Task: estimate the PBEsol ΔSCF on r²SCAN+rVV10 geometries result for an O atom (bonded to O, and to O of the surface) of intact adsorbed O3 on a-InGaZnO₄ (6.9 OH/nm²) (surface concentration Γ = 0.86 nm⁻²) (remark: not checked against measurements; one small patch, and a learned potential made the glass; the surface is metastable, as it has a lower form; a bond of the surface opens; less sure, as electrons probably drifted into a level that the hole pulls down).
Answer: core-level O 1s binding-energy shift (relative to O bonded to O in gaseous O3) -2.66 eV